Simulation summary

nickel chromium selenide (Ni<sub>2</sub>CrSe<sub>4</sub>) [Imma, no. 74] by r2SCAN meta-GGA → Ni 3d PDOS at E<sub>F</sub> (states/eV/Ni atom) 0.59, Cr 3d PDOS at E<sub>F</sub> (states/eV/Cr atom) 0.24, Se 4p PDOS at E<sub>F</sub> (states/eV/Se atom) 0.30
Y<sub>10</sub>RuIn<sub>3</sub> intermetallic [P6<sub>3</sub>/mmc, no. 194] by r2SCAN meta-GGA → Y 4d PDOS at E<sub>F</sub> (states/eV/Y atom) 0.80, Ru 4d PDOS at E<sub>F</sub> (states/eV/Ru atom) 0.17, In 5s PDOS at E<sub>F</sub> (states/eV/In atom) 0.021, In 5p PDOS at E<sub>F</sub> (states/eV/In atom) 0.42
Mg<sub>6</sub>PtAg<sub>3</sub> intermetallic [P2<sub>1</sub>/m, no. 11] by r2SCAN meta-GGA → Pt 5d PDOS at E<sub>F</sub> (states/eV/Pt atom) 0.16, Ag 4d PDOS at E<sub>F</sub> (states/eV/Ag atom) 0.023
EuCuGa<sub>2</sub> intermetallic [Cmcm, no. 63] by r2SCAN meta-GGA → Eu 5d PDOS at E<sub>F</sub> (states/eV/Eu atom) 0.38, Eu 4f PDOS at E<sub>F</sub> (states/eV/Eu atom) 0.71, Cu 3d PDOS at E<sub>F</sub> (states/eV/Cu atom) 0.078, Ga 4s PDOS at E<sub>F</sub> (states/eV/Ga atom) 0.039, Ga 4p PDOS at E<sub>F</sub> (states/eV/Ga atom) 0.29
calcium gallium germanide (Ca<sub>2</sub>Ga<sub>7</sub>Ge) [P-4m2, no. 115] by r2SCAN meta-GGA → Ca 3d PDOS at E<sub>F</sub> (states/eV/Ca atom) 0.13, Ga 4s PDOS at E<sub>F</sub> (states/eV/Ga atom) 0.045, Ga 4p PDOS at E<sub>F</sub> (states/eV/Ga atom) 0.17, Ge 4s PDOS at E<sub>F</sub> (states/eV/Ge atom) 0.077, Ge 4p PDOS at E<sub>F</sub> (states/eV/Ge atom) 0.19
YMn2AlC [Cmcm] by r2SCAN meta-GGA → Y 4d PDOS at E<sub>F</sub> (states/eV/Y atom) 0.29, Mn 3d PDOS at E<sub>F</sub> (states/eV/Mn atom) 0.46, Al 3p PDOS at E<sub>F</sub> (states/eV/Al atom) 0.16, C 2p PDOS at E<sub>F</sub> (states/eV/C atom) 0.11
WAl5 [P6322] by r2SCAN meta-GGA → W 5d PDOS at E<sub>F</sub> (states/eV/W atom) 0.38, Al 3p PDOS at E<sub>F</sub> (states/eV/Al atom) 0.077
YAg4Al2 [I4/mmm] by r2SCAN meta-GGA → Y 4d PDOS at E<sub>F</sub> (states/eV/Y atom) 0.95, Ag 4d PDOS at E<sub>F</sub> (states/eV/Ag atom) 0.055, Al 3p PDOS at E<sub>F</sub> (states/eV/Al atom) 0.37
B<sub>2</sub>CCo<sub>2</sub>Y<sub>2</sub> [C2/m, no. 12] by r2SCAN meta-GGA → Y 4d PDOS at E<sub>F</sub> (states/eV/Y atom) 0.39, Co 3d PDOS at E<sub>F</sub> (states/eV/Co atom) 0.62, B 2p PDOS at E<sub>F</sub> (states/eV/B atom) 0.18, C 2p PDOS at E<sub>F</sub> (states/eV/C atom) 0.27
Y5MgAl4 [P4/mmm] by r2SCAN meta-GGA → Y 4d PDOS at E<sub>F</sub> (states/eV/Y atom) 0.62, Al 3p PDOS at E<sub>F</sub> (states/eV/Al atom) 0.16
BaNiIn [C2/m] by r2SCAN meta-GGA → Ba 5d PDOS at E<sub>F</sub> (states/eV/Ba atom) 0.38, Ni 3d PDOS at E<sub>F</sub> (states/eV/Ni atom) 0.53, In 5s PDOS at E<sub>F</sub> (states/eV/In atom) 0.033, In 5p PDOS at E<sub>F</sub> (states/eV/In atom) 0.63
RuIrCu intermetallic [P4/nmm, no. 129] by r2SCAN meta-GGA → Ru 4d PDOS at E<sub>F</sub> (states/eV/Ru atom) 0.91, Ir 5d PDOS at E<sub>F</sub> (states/eV/Ir atom) 0.88, Cu 3d PDOS at E<sub>F</sub> (states/eV/Cu atom) 0.19
Mn<sub>3</sub>Pt<sub>12</sub>Ag intermetallic [P4/mmm, no. 123] by r2SCAN meta-GGA → Mn 3d PDOS at E<sub>F</sub> (states/eV/Mn atom) 0.23, Pt 5d PDOS at E<sub>F</sub> (states/eV/Pt atom) 0.82, Ag 4d PDOS at E<sub>F</sub> (states/eV/Ag atom) 0.15
TaNbMoRh [P4mm] by r2SCAN meta-GGA → Ta 5d PDOS at E<sub>F</sub> (states/eV/Ta atom) 0.63, Nb 4d PDOS at E<sub>F</sub> (states/eV/Nb atom) 0.89, Mo 4d PDOS at E<sub>F</sub> (states/eV/Mo atom) 0.30, Rh 4d PDOS at E<sub>F</sub> (states/eV/Rh atom) 0.72
LaCu4Al [Cmmm] by r2SCAN meta-GGA → La 5d PDOS at E<sub>F</sub> (states/eV/La atom) 1.06, La 4f PDOS at E<sub>F</sub> (states/eV/La atom) 0.080, Cu 3d PDOS at E<sub>F</sub> (states/eV/Cu atom) 0.12, Al 3p PDOS at E<sub>F</sub> (states/eV/Al atom) 0.58
Y10PtIn3 [P63/mmc] by r2SCAN meta-GGA → Y 4d PDOS at E<sub>F</sub> (states/eV/Y atom) 0.70, Pt 5d PDOS at E<sub>F</sub> (states/eV/Pt atom) 0.087, In 5s PDOS at E<sub>F</sub> (states/eV/In atom) 0.014, In 5p PDOS at E<sub>F</sub> (states/eV/In atom) 0.31
SrIrSn [C2/m] by r2SCAN meta-GGA → Sr 4d PDOS at E<sub>F</sub> (states/eV/Sr atom) 0.15, Ir 5d PDOS at E<sub>F</sub> (states/eV/Ir atom) 0.53, Sn 5s PDOS at E<sub>F</sub> (states/eV/Sn atom) 0.017, Sn 5p PDOS at E<sub>F</sub> (states/eV/Sn atom) 0.29
yttrium aluminum arsenide (Y<sub>5</sub>Al<sub>2</sub>As) [I4/mcm, no. 140] by r2SCAN meta-GGA → Y 4d PDOS at E<sub>F</sub> (states/eV/Y atom) 0.98, Al 3p PDOS at E<sub>F</sub> (states/eV/Al atom) 0.27, As 4s PDOS at E<sub>F</sub> (states/eV/As atom) 0.015, As 4p PDOS at E<sub>F</sub> (states/eV/As atom) 0.070
SrPt<sub>3</sub>In<sub>3</sub> intermetallic [Pmmn, no. 59] by r2SCAN meta-GGA → Sr 4d PDOS at E<sub>F</sub> (states/eV/Sr atom) 0.32, Pt 5d PDOS at E<sub>F</sub> (states/eV/Pt atom) 0.30, In 5s PDOS at E<sub>F</sub> (states/eV/In atom) 0.092, In 5p PDOS at E<sub>F</sub> (states/eV/In atom) 0.45
Ti<sub>4</sub>Ru<sub>3</sub>Rh intermetallic [Pmmm, no. 47] by r2SCAN meta-GGA → Ti 3d PDOS at E<sub>F</sub> (states/eV/Ti atom) 0.44, Ru 4d PDOS at E<sub>F</sub> (states/eV/Ru atom) 0.16, Rh 4d PDOS at E<sub>F</sub> (states/eV/Rh atom) 0.43
La<sub>8</sub>IrPt<sub>2</sub> intermetallic [C2/m, no. 12] by r2SCAN meta-GGA → La 5d PDOS at E<sub>F</sub> (states/eV/La atom) 0.92, La 4f PDOS at E<sub>F</sub> (states/eV/La atom) 0.096, Ir 5d PDOS at E<sub>F</sub> (states/eV/Ir atom) 0.14, Pt 5d PDOS at E<sub>F</sub> (states/eV/Pt atom) 0.11
ruthenium boride (Ru<sub>2</sub>B<sub>3</sub>) [P6<sub>3</sub>/mmc, no. 194] by r2SCAN meta-GGA → Ru 4d PDOS at E<sub>F</sub> (states/eV/Ru atom) 0.39, B 2p PDOS at E<sub>F</sub> (states/eV/B atom) 0.042
Ti3NiIr2Zn2Al [Amm2] by r2SCAN meta-GGA → Ti 3d PDOS at E<sub>F</sub> (states/eV/Ti atom) 1.07, Ni 3d PDOS at E<sub>F</sub> (states/eV/Ni atom) 0.52, Ir 5d PDOS at E<sub>F</sub> (states/eV/Ir atom) 0.24, Zn 3d PDOS at E<sub>F</sub> (states/eV/Zn atom) 0.013, Al 3p PDOS at E<sub>F</sub> (states/eV/Al atom) 0.41
zirconium bismuth arsenide (Zr<sub>2</sub>BiAs) [R3m, no. 160] by r2SCAN meta-GGA → Zr 4d PDOS at E<sub>F</sub> (states/eV/Zr atom) 0.16, Bi 6s PDOS at E<sub>F</sub> (states/eV/Bi atom) 0.001, Bi 6p PDOS at E<sub>F</sub> (states/eV/Bi atom) 0.016, As 4s PDOS at E<sub>F</sub> (states/eV/As atom) 0.00, As 4p PDOS at E<sub>F</sub> (states/eV/As atom) 0.006